compound	space group	case	method	result
Sr4ZrCr3O12	Cmmm, No. 65	-	r2SCAN meta-GGA	net magnetization 0.30 μB/atom
ZnSiN2	Pna2_1, No. 33	in the unit cell of ZnGeN2	DFT (PBE)	calculated band gap E_g 2.37 eV
ZrTiSiGe	Pmm2	-	r2SCAN meta-GGA	near-Fermi-level density of states (DOS, window half-width ≈ 0.2 eV) 0.390 states/eV per atom
P-Cu2WS4	-	biaxially strained by -3% in the (001) plane	rev-vdW-DF2	total energy per atom referenced to zero strain 15.99 meV per atom; ⟨σ_∥⟩ (tension positive) -4.019 GPa
Al3B2As5	R3m, No. 160	-	PET-OMat-S (machine-learned potential)	formation energy -0.10 eV per atom
CsNaPb2I6	P4/mmm	-	PET-OMAD-S (machine-learned potential)	formation energy -0.97 eV per atom
HfNb4N5	Immm, No. 71	-	r2SCAN+rVV10	near-Fermi-level density of states (DOS, window half-width ≈ 0.2 eV) 0.337 states/eV per atom
SnSiGe2	P3m1	-	rVV10	minimum optical phonon frequency ω_min at the Γ point (imaginary modes negative) 46.21 cm^-1